First-principles data

[HSE06] Ca2S2Se2Si (space group Cc) (remark: doubtful: it includes the strain energy of another functional's geometry): energy of mixing from Ca2SiS4 and Ca2SiSe4 in the Ama2 structure = -7.84 meV/atom
[r2SCAN+D3(BJ)] ordered Ca2SiSe0.5S3.5 (space group Pm) (remark: doubtful: it includes the strain energy of another functional's geometry): energy of mixing from Ca2SiS4 and Ca2SiSe4 in the Ama2 structure = 13.63 meV/atom